| formula | space group | case | theory | result |
|---|---|---|---|---|
| AgAuLa₂O₄ | P1̄ | (1+1) SL | DFT-HSE06 | mean distance from Ag to its 2 nearest neighbours 2.186 Å |
| AgAuLi₂P₄ | P1 | (2+2) SL | DFT-PBEsol | mean distance from Ag to its 2 nearest neighbours 2.422 Å |
| Rb2K2AgAuP2 | Pm | 2 + 2 superlattice | DFT-HSE06 | mean distance from Ag to its 2 nearest neighbours 2.449 Å; mean distance from Au to its 2 nearest neighbours 2.405 Å |